Calculated properties

| compound | case | theory | remark | IAO atomic charge of zinc in the electronic ground state [e] |
|---|---|---|---|---|
| non-crystalline HfO₂ layer over a non-crystalline In₃GaZn₂O₈ underlayer | Zn atom (bonded to 1 H at 1.79 Å and 3 O at 1.90 to 1.98 Å; bonded to the added H; 1.4 Å into the amorphous In3GaZn2O8 from the interface) at an O vacancy with added 2 H (charge +2; 0.4 Å into the amorphous In3GaZn2O8 from the interface) in a stack | HSE06 | one small model of the interface | 1.51 |